Simulation summary

the gas-phase dissociative ionization e⁻ + Cr(CO)4(PF3) → Cr(CO)4⁺ + PF3 + 2 e⁻ by B2GP-PLYP-D3(BJ)//ωB97X-D3(BJ) (remark: not checked against measurements; a ground state's spin is unsure) => thermochemical threshold at 0 K 9.66 eV
gas-phase dissociative electron attachment e⁻ + Rh(CO)(PMe3) → Rh(CO)⁻ + PMe3 by CCSD(T)//ωB97X-D3(BJ) (remark: not checked against measurements) => thermochemical threshold at 0 K 0.44 eV
the gas-phase ion-pair formation e⁻ + LaCl3(NMe3) → LaCl2(NMe3)⁺ + Cl⁻ + e⁻ by r2SCAN-D4//ωB97X-D3(BJ) (remark: not checked against measurements) => thermochemical threshold at 0 K 6.98 eV
gas-phase dissociative ionization e⁻ + TeMe(SMe) → TeMe + SMe⁺ (rearranged) + 2 e⁻ by CCSD(T)//ωB97X-D3(BJ) (remark: not checked against measurements) => thermochemical threshold at 0 K 9.99 eV
process e⁻ + PH₂(hmds)(g) → PH₂(g) + hmds⁺(g, rearranged) + 2 e⁻, hmds: bis(trimethylsilyl)amido by ωB97M-V//ωB97X-D3(BJ) (remark: not checked against measurements) => thermochemical threshold at 0 K 9.00 eV
the gas-phase dissociative ionization e⁻ + PCl2(SMe) → PCl2 + SMe⁺ (rearranged) + 2 e⁻ by CCSD(T)//ωB97X-D3(BJ) (remark: not checked against measurements) => thermochemical threshold at 0 K 10.53 eV
gas-phase dissociative ionization e⁻ + CoCp(CO)(NCMe) → CoCp(CO)⁺ + MeCN + 2 e⁻, NCMe: acetonitrile by B2GP-PLYP-D3(BJ)//ωB97X-D3(BJ) (remark: not checked against measurements; a ground state's spin is unsure) => thermochemical threshold at 0 K 9.01 eV
gas-phase ion-pair formation e⁻ + MgCl(NEtMe) → Mg(NEtMe)⁺ (rearranged) + Cl⁻ + e⁻ by PBE0-D3(BJ)//ωB97X-D3(BJ) (remark: not checked against measurements) => thermochemical threshold at 0 K 7.93 eV
gas-phase dissociative ionization e⁻ + Hf(NMe2)3(O2CH) → Hf(NMe2)2(O2CH)⁺ + NMe2 + 2 e⁻ by B2GP-PLYP-D3(BJ)//ωB97X-D3(BJ) (remark: not checked against measurements) => thermochemical threshold at 0 K 9.31 eV
gas-phase dissociative electron attachment e⁻ + MgCp(SiH3) → MgCp⁻ + SiH3 by r2SCAN-D4//ωB97X-D3(BJ) (remark: not checked against measurements) => thermochemical threshold at 0 K 1.69 eV
the gas-phase dissociative ionization e⁻ + W(CO)4(thf) → W(CO)3(thf)⁺ + CO + 2 e⁻, thf: tetrahydrofuran by B2GP-PLYP-D3(BJ)//ωB97X-D3(BJ) (remark: not checked against measurements) => thermochemical threshold at 0 K 8.93 eV
loss of Cl⁻ from LaCl₂(NiPr₂) on gas-phase electron attachment to leave neutral LaCl(NiPr₂) by PBE0-D3(BJ)//ωB97X-D3(BJ) (remark: not checked against measurements) => thermochemical threshold at 0 K 1.77 eV
the gas-phase dissociative electron attachment e⁻ + TiCl3(NCO) → TiCl2(NCO) + Cl⁻ by CCSD(T)//ωB97X-D3(BJ) (remark: not checked against measurements; some of this molecule's thresholds have a large triples correction) => thermochemical threshold at 0 K 0.49 eV
gas-phase ion-pair formation e⁻ + BMe2(SiMe3) → BMe2⁺ + SiMe3⁻ + e⁻ by CCSD(T)//ωB97X-D3(BJ) (remark: not checked against measurements) => thermochemical threshold at 0 K 8.81 eV
gas-phase ion-pair formation e⁻ + Hf(OMe)4(SMe2) → Hf(OMe)3(SMe2)⁺ + OCH3⁻ + e⁻ by ωB97M-V//ωB97X-D3(BJ) (remark: not checked against measurements) => thermochemical threshold at 0 K 7.79 eV
gas-phase dissociative electron attachment e⁻ + Cu(acac)(PMe3) → Cu(PMe3) + acac⁻, acac: acetylacetonato by ωB97M-V//ωB97X-D3(BJ) (remark: not checked against measurements) => thermochemical threshold at 0 K 1.65 eV
gas-phase ion-pair formation e⁻ + HfCl2(NMe2) → HfCl2⁻ + NMe2⁺ (rearranged) + e⁻ by CCSD(T)//ωB97X-D3(BJ) (remark: not checked against measurements) => thermochemical threshold at 0 K 8.49 eV
gas-phase dissociative ionization e⁻ + Hf(OMe)4(thf) → Hf(OMe)3(thf) + OCH3⁺ (rearranged) + 2 e⁻, thf: tetrahydrofuran by ωB97M-V//ωB97X-D3(BJ) (remark: not checked against measurements) => thermochemical threshold at 0 K 12.29 eV
gas-phase dissociative ionization e⁻ + TeMe(OSiMe3) → TeMe + OSiMe3⁺ (rearranged) + 2 e⁻ by PBE0-D3(BJ)//ωB97X-D3(BJ) (remark: not checked against measurements) => thermochemical threshold at 0 K 8.69 eV
the gas-phase dissociative electron attachment e⁻ + TeH(NHtBu) → Te(NHtBu) + H⁻ by PBE0-D3(BJ)//ωB97X-D3(BJ) (remark: not checked against measurements) => thermochemical threshold at 0 K 1.87 eV
gas-phase dissociative ionization e⁻ + FeCpH(CO) → FeCp(CO) + H⁺ + 2 e⁻ by CCSD(T)//ωB97X-D3(BJ) (remark: not checked against measurements; some of this molecule's thresholds have a large triples correction) => thermochemical threshold at 0 K 15.97 eV
gas-phase electron-impact dissociative ionization of Mo(CO)₅·THF to Mo(CO)₅⁺ + neutral THF, with 2 electrons outgoing, thf: tetrahydrofuran by ωB97M-V//ωB97X-D3(BJ) (remark: not checked against measurements; far from the other functionals) => thermochemical threshold at 0 K 8.93 eV
gas-phase dissociative electron attachment e⁻ + Ti(NHtBu)(OMe)3 → Ti(NHtBu)(OMe)2 + OCH3⁻ by r2SCAN-D4//ωB97X-D3(BJ) (remark: not checked against measurements) => thermochemical threshold at 0 K 2.72 eV
gas-phase dissociative ionization e⁻ + PMe2(OiPr) → PMe2⁺ + OiPr + 2 e⁻ by PBE0-D3(BJ)//ωB97X-D3(BJ) (remark: not checked against measurements) => thermochemical threshold at 0 K 11.44 eV
gas-phase dissociative electron attachment e⁻ + MgCp(vinyl) → Mg(vinyl)⁻ + Cp by PBE0-D3(BJ)//ωB97X-D3(BJ) (remark: not checked against measurements) => thermochemical threshold at 0 K 2.57 eV
gas-phase dissociative ionization e⁻ + W(vtms)(CO)4 → W(CO)4⁺ + SiMe3(vinyl) + 2 e⁻, vtms: vinyltrimethylsilane by r2SCAN-D4//ωB97X-D3(BJ) (remark: not checked against measurements) => thermochemical threshold at 0 K 10.41 eV
gas-phase dissociative ionization e⁻ + AlMe2(dmp) → AlMe(dmp)⁺ + CH3 + 2 e⁻, dmp: 3-dimethylaminopropyl by CCSD(T)//ωB97X-D3(BJ) (remark: not checked against measurements) => thermochemical threshold at 0 K 8.37 eV
gas-phase dissociative ionization e⁻ + W(NtBu)(NMe2)2 → W(NtBu)(NMe2) + NMe2⁺ (rearranged) + 2 e⁻ by B2GP-PLYP-D3(BJ)//ωB97X-D3(BJ) (remark: not checked against measurements; a ground state's spin is unsure) => thermochemical threshold at 0 K 10.12 eV
the gas-phase dissociative electron attachment e⁻ + Fe(CO)3(PH3) → Fe(CO)2(PH3)⁻ + CO by CCSD(T)//ωB97X-D3(BJ) (remark: not checked against measurements; some of this molecule's thresholds have a large triples correction; a ground state's spin is unsure; spin-contaminated) => thermochemical threshold at 0 K 0.53 eV
gas-phase dissociative ionization e⁻ + V(NMe2)3 → V(NMe2)2 + NMe2⁺ (rearranged) + 2 e⁻ by ωB97M-V//ωB97X-D3(BJ) (remark: not checked against measurements) => thermochemical threshold at 0 K 8.79 eV
gas-phase dissociative electron attachment e⁻ + YCl2(NHtBu) → YCl(NHtBu) + Cl⁻ by CCSD(T)//ωB97X-D3(BJ) (remark: not checked against measurements) => thermochemical threshold at 0 K 1.86 eV
dissociative electron attachment channel of gaseous Sb(tBu)Cl₂ that releases the tert-butyl anion and leaves neutral SbCl₂ by r2SCAN-D4//ωB97X-D3(BJ) (remark: not checked against measurements) => thermochemical threshold at 0 K 2.19 eV